Within DFT-r2SCAN, RuTiTaO₆ (P4₂nm) (-1% biaxial strain in the (001) plane) is found to have a net magnetization of 0.1 μ_B/atom.
Fe3Al (Fm-3m) was studied in TM, where its net magnetization equals 1.5 μ_B/atom. When it is measured, the saturation moment per atom is 1.3 μB.
Within DFT (LDA), Co₂AuSn (P4/mmm) (+2% biaxial strain in the (100) plane, other dimensions held) is found to have a net magnetization of 0.3 μ_B/atom.
Co₅NiSn₆ (Cmmm) was studied in DFT-r2SCAN, where its net magnetization equals 0.3 μ_B/atom.
Within DFT-HSE06, BaBe₂NiB₂O₆F₂ (P3̄) is found to have a net magnetization of 0.1 μ_B/atom.
Within PBEsol+SOC, VMo₂Se₂Te₄ (P3m1) is found to have a net magnetization of 0.1 μ_B/atom.
Within DFT-PBEsol, NaTbSe₂ (R3̄m) (+3% biaxial strain in the (11-20) plane) is found to have a net magnetization of 1.5 μ_B/atom.
SrPtNi₄ (P6̄m2) was studied in DFT (LDA), where its net magnetization equals 0.2 μ_B/atom.
Rh₄Co₅Ni (P6̄m2) was studied in DFT-PBEsol, where its net magnetization equals 1.0 μ_B/atom.
Within MS-PBEl, Mn4Co2GaSi (P-4m2) (remark: doubtful) is found to have a net magnetization of 0.6 μ_B/atom.
TaCo₆Cu (P4/mmm) (+3% uniaxial strain along [001], other dimensions held) was studied in DFT-PBEsol, where its net magnetization equals 0.9 μ_B/atom.
MnNi₂ (P2₁/m) (-3% uniaxial strain along [100]) was studied in DFT-r2SCAN (remark: doubtful: the cells may be in different spin or electronic states, so their differences needn't come from the stated change), where its net magnetization equals 0.0 μ_B/atom.
Ce₂SnO (P4/nmm) was studied in PBEsol+SOC, where its net magnetization equals 0.4 μ_B/atom.
Os₄FeGa₅ (P4/mmm) (+0.8% biaxial strain in the (110) plane) was studied in DFT-r2SCAN, where its net magnetization equals 0.2 μ_B/atom.
Within DFT-PBEsol, Ti₃Ru₄Ni₂Al₃ (P3̄m1) (P-3m1 order with 33% unlike pairs) is found to have a net magnetization of 0.0 μ_B/atom.
Within TM, Zn₃FeS₄ (I4̄2m) is found to have a net magnetization of 0.5 μ_B/atom.